First-principles data

With DFT (PBEsol), we obtain for the band of the wag of OH2 bonded to Zn (mixed with the rock of OH2 bonded to Zn; 4 modes per cell) on hydroxylated wurtzite ZnO(10-10) slab bearing 3.0 terminal OH groups, 3.0 bridging OH groups and 3.0 H2O molecules per square nanometer (1.3 nm² cell) (remark: such values missed their lab check in r2SCAN+rVV10) a harmonic vibrational frequency (intensity-weighted average) of 1090 cm^-1. With DFT (PBEsol), we obtain for the band of the rock of AsH2 bonded to Si (one mode per cell) at the reacting site after the step AsH3(g) → AsH2* + H* (at neighbouring atoms of two dimers in one row (bare Si and bare Ge)) on clean Si(001)-2×1 (2.4 nm² cell) (remark: the product may have lower forms) a vibrational frequency in the harmonic approximation of 600 cm^-1. With RPBE at r²SCAN's lattice, we obtain for the Al_Ga-H_i complex in Ga1 In1 O4 Zn1 (space group P2/m, No. 10) (Ga and Zn ordered in rows, charge +1, C1 but nearly Cs symmetry, local vibrational mode: the 3rd highest of 4) (remark: its lab check passed, but had no case like this; may lie within the host's longitudinal optical band) a vibrational frequency in the harmonic approximation of 734 cm^-1. Calculations on the band of the O-H stretch of hydrogen-bonded OH bonded to two Al and Hf (the higher in wavenumber of 2 such; one mode per cell) at the reacting site after the step O-HfCl3* + H2O → O-HfCl2(OH)* + HCl (earlier: HfCl4 binds at O-H and loses Cl as HCl) on surface-hydroxylated α-Al2O3(0001) with bridge-bonded OH at an areal density of 15.3 nm⁻² (1.4 nm² cell) with rev-vdW-DF2 (remark: such values missed their lab check in r2SCAN+rVV10; the product may have lower forms) yield a vibrational frequency in the harmonic approximation of 3263 cm^-1. With DFT (PBEsol), we obtain for the band of the Si-O stretch of OH bonded to Si (mixed with the motion of the slab's own bonds; 2 modes per cell) at the reacting site before the step Hf-O-H* + SiCl4 → Hf-O-SiCl3* + HCl (earlier: HfCl4 binds at O-H and loses Cl as HCl, then H2O replaces the grafted group's Cl with OH, releasing HCl (three times)) on α-cristobalite SiO2(101) with 4.9 single silanols per nm² (1.6 nm² cell) (remark: such values missed their lab check in r2SCAN+rVV10) a harmonic vibrational frequency (intensity-weighted average) of 942 cm^-1. Calculations on the Al_In-C_O complex in bixbyite In2O3 (charge +2, C1 symmetry, local vibrational mode: the highest of 7) with RPBE at r²SCAN's lattice (remark: its lab check passed, but had no case like this; the structure may be metastable in r2SCAN) yield a vibrational frequency in the harmonic approximation of 1360 cm^-1. With ωB97X-D3(BJ), we obtain for gaseous Rh(CO)⁺ (triplet, cation of: carbonylrhodium) a mode 1 harmonic frequency (4 modes sorted low to high) of 305 cm^-1, a mode 2 harmonic frequency (4 modes sorted low to high) of 307 cm^-1, a mode 3 harmonic frequency (4 modes sorted low to high) of 349 cm^-1 and a mode 4 harmonic frequency (4 modes sorted low to high) of 2304 cm^-1. Calculations on C on N's site next to C on Si's site in β-Si3N4 (space group P63/m) (charge +1, C1 symmetry, local vibrational mode: the highest of 4, in a phonon gap) with RPBE at r²SCAN's lattice (remark: its lab check passed, but had no case like this; the structure may be metastable in r2SCAN) yield a harmonic vibrational frequency (84-site supercell, single k-point) of 810 cm^-1. Calculations on O on As's site next to Si on Al's site in zinc-blende AlAs (space group F-43m) (charge +1, C3v symmetry, local vibrational mode: the 3rd highest of 5, in a phonon gap) with r2SCAN meta-GGA (remark: its lab check passed, but had no case like this) yield a vibrational frequency in the harmonic approximation of 275 cm^-1, a harmonic vibrational frequency (64-site supercell, single k-point) of 266 cm^-1 and a harmonic wavenumber after ¹⁶O → ¹⁸O isotopic substitution of the defect's oxygen of 265 cm^-1. Calculations on the band of the umbrella of CH3 bonded to C (mixed with the wag of CH2 bonded to C and N; 4 modes per cell) at the reacting site after the step N-H* + Hf(NEtMe)4 → N-Hf(NEtMe)3* + HNEtMe on AlN(10-10) with 1 ML NH2 atop surface Al and 1 ML H atop surface N (one per site) (0.9 nm² cell) with DFT (PBEsol) (remark: the product may have lower forms) yield a harmonic vibrational frequency (intensity-weighted average) of 1325 cm^-1. With RPBE, we obtain for the P_Ge-H_i complex in diamond-cubic Ge (space group Fd-3m, No. 227) (at the measured lattice, charge 0, C3v symmetry, local vibrational mode: the highest of 4, mainly a stretch of Ge-H) (remark: the structure may be metastable in r2SCAN) a harmonic vibrational frequency (64-site supercell, single k-point) of 1611 cm^-1. Calculations on the C_Si-C_i complex in 4H-SiC (space group P63mc, No. 186) (4H polytype, charge +1, Cs symmetry, local vibrational mode: the 4th highest of 7) with r2SCAN meta-GGA (remark: may lie within the host's longitudinal optical band) yield a vibrational frequency in the harmonic approximation of 991 cm^-1 and a harmonic wavenumber for ¹²C → ¹³C isotopic substitution at both C sites of the defect of 981 cm^-1. Calculations on the Be_Ga-S_O complex in β-Ga2O3 (space group C2/m, No. 12) (charge +3, at a 6-fold site of Ga and a 4-fold site of O, C1 but nearly Cs symmetry, local vibrational mode: the 3rd highest of 3) with r2SCAN meta-GGA (remark: its lab check passed, but had no case like this; the structure may be metastable in r2SCAN; may lie within the host's longitudinal optical band) yield a vibrational frequency in the harmonic approximation of 854 cm^-1, a harmonic vibrational wavenumber after ³²S → ³⁴S isotopic substitution at the S atom of the defect of 853 cm^-1 and a harmonic vibrational frequency with ¹⁸O substituted for ¹⁶O at an O site 1.58 Å from the defect Be atom of 841 cm^-1. With RPBE at r²SCAN's lattice, we obtain for the C_O-H_i complex in baddeleyite (ZrO2) (charge +1, at a 3-fold site of O, C1 symmetry, local vibrational mode: the highest of 3, mainly a stretch of C-H) a vibrational frequency in the harmonic approximation of 3059 cm^-1. Calculations on gaseous WS3⁻ (doublet, anion of: tungsten trisulfide) with ωB97X-D3(BJ) yield a mode 1 harmonic frequency (6 modes sorted low to high) of 44 cm^-1, a mode 2 harmonic frequency (6 modes sorted low to high) of 155 cm^-1, a mode 3 harmonic frequency (6 modes sorted low to high) of 155 cm^-1, a mode 4 harmonic frequency (6 modes sorted low to high) of 527 cm^-1, a mode 5 harmonic frequency (6 modes sorted low to high) of 535 cm^-1 and a mode 6 harmonic frequency (6 modes sorted low to high) of 535 cm^-1. Calculations on gaseous GeOF⁻ (singlet, anion of: fluorooxogermanium) with ωB97X-D3(BJ) yield a mode 1 harmonic frequency (3 modes sorted low to high) of 267 cm^-1, a mode 2 harmonic frequency (3 modes sorted low to high) of 490 cm^-1 and a mode 3 harmonic frequency (3 modes sorted low to high) of 920 cm^-1. With HSE06 at r²SCAN's lattice, we obtain for the Al_C-H_i complex in cubic diamond (C) (charge 0, Cs symmetry, local vibrational mode: the highest of 2, an asymmetric C-H-Al stretch) a vibrational frequency in the harmonic approximation of 2891 cm^-1. With r2SCAN meta-GGA, we obtain for P on Se's site next to a vacancy of Se in 2H-WSe2 (space group P63/mmc) (2H polytype, at the measured lattice, charge 0, C3v symmetry, local vibrational mode: the highest of 2) a vibrational frequency in the harmonic approximation of 394 cm^-1. With DFT (PBEsol), we obtain for the band of the bend of OH bonded to two Hf (the highest in wavenumber of 5 such; one mode per cell) on amorphous HfO2 slab bearing 6.7 OH per square nanometer of surface (1.2 nm² cell) (remark: such values missed their lab check in r2SCAN+rVV10; one small patch, and a learned potential made the glass) a vibrational frequency in the harmonic approximation of 1293 cm^-1. Calculations on gaseous Ni(N2)⁺ (doublet, cation of: (dinitrogen)nickel) with ωB97X-D3(BJ) yield a mode 1 harmonic frequency (4 modes sorted low to high) of 239 cm^-1, a mode 2 harmonic frequency (4 modes sorted low to high) of 241 cm^-1, a mode 3 harmonic frequency (4 modes sorted low to high) of 275 cm^-1 and a mode 4 harmonic frequency (4 modes sorted low to high) of 2504 cm^-1. Calculations on H_i in 2H-WS2 (space group P63/mmc, No. 194) (2H polytype, at the measured lattice, charge 0, Cs symmetry, local vibrational mode: the 2nd highest of 4, a bend or wag of H across its bond to S) with r2SCAN meta-GGA yield a vibrational frequency in the harmonic approximation of 661 cm^-1, a harmonic wavenumber with deuterium substituted for the hydrogen atom of the defect of 480 cm^-1 and a harmonic wavenumber ω for ³⁴S labelling of a single ³²S site at a distance of 1.43 Å from the defect H atom of 660 cm^-1. With HSE06 at r²SCAN's lattice, we obtain for the Va_O-H_i complex in rutile (TiO2) (charge +1, C2v symmetry, local vibrational mode: the highest of 2) (remark: the perfect host has unstable modes in r2SCAN; the H fills the vacancy) a harmonic vibrational frequency (78-site supercell, single k-point) of 1138 cm^-1. With ωB97X-D3(BJ), we obtain for gaseous GeFBr2 (name: dibromofluorogermyl radical) a mode 1 harmonic frequency (6 modes sorted low to high) of 88 cm^-1, a mode 2 harmonic frequency (6 modes sorted low to high) of 164 cm^-1, a mode 3 harmonic frequency (6 modes sorted low to high) of 174 cm^-1, a mode 4 harmonic frequency (6 modes sorted low to high) of 291 cm^-1, a mode 5 harmonic frequency (6 modes sorted low to high) of 342 cm^-1 and a mode 6 harmonic frequency (6 modes sorted low to high) of 701 cm^-1. Calculations on the Ga_Si-H_i complex in zinc-blende Si0.5Ge0.5 (space group F-43m, No. 216) (an ordered alloy, charge 0, Cs symmetry, local vibrational mode: the 2nd highest of 4 found about its light atoms, in a phonon gap) with r2SCAN meta-GGA (remark: its lab check passed, but had no case like this; less sure, as it changed much in a smaller cell) yield a vibrational frequency in the harmonic approximation of 333 cm^-1.